Calculated properties

We ran r2SCAN on L12 Rh3V (remark: not checked against measurements) and found that its G/A (ballistic) across (001) is 0.843 ×10¹⁵ S/m², its G/A (ballistic) across (110) is 0.785 ×10¹⁵ S/m², its G/A (ballistic) across (111) is 0.802 ×10¹⁵ S/m² and its orientation-averaged ballistic conductance per unit area is 0.809 ×10¹⁵ S/m².
We ran LAK on Pb3AgZr5 (#193) (cell and coordinates from the r²SCAN meta-GGA) and found that its G/A (ballistic) across (0001) is 0.506 ×10¹⁵ S/m², its G/A (ballistic) across (10-10) is 0.213 ×10¹⁵ S/m², its G/A (ballistic) across (11-20) is 0.215 ×10¹⁵ S/m² and its G/A (ballistic) across (10-11) is 0.419 ×10¹⁵ S/m².